Be on Al's site next to Y on Al's site in wurtzite AlN in P63mc (charge -1, atom: Y with 5 N at 2.13 to 2.75 Å, part of the defect) was studied in PBEsol ΔSCF on r²SCAN geometries (remark: such values missed their lab check, which had only other elements), where its Y 3d core-level shift with respect to Y_Al in the 0 charge state equals -0.59 eV. Within r²SCAN ΔSCF, Ge on Y's site next to a vacancy of O in cubic Y2O3 in Ia-3 (charge -3, on the Y site with 6 O at 2.25 to 2.33 Å, atom: Y with 5 O at 2.26 to 2.33 Å and 1 Ge at 2.81 Å, 2.4 Å from the defect) (remark: such values missed their lab check, which had only other elements) is found to have an Y 3d core-level shift relative to the same site in the perfect crystal of -1.46 eV, an Y 3d core-level shift with respect to the site-averaged pristine bulk value of -1.38 eV, an initial-state term of ΔEB(Y 3d) (defective minus perfect crystal, same site) of -0.78 eV and a final-state relaxation contribution to the Y 3d BE shift from the perfect-lattice value at the same site of -0.68 eV.